Simulation summary

With PBEsol, we obtain for the (100) face of monoclinic InGa2P3 (C2/m) (6.0 Å film) a computed minimum direct band gap of 0.593 eV.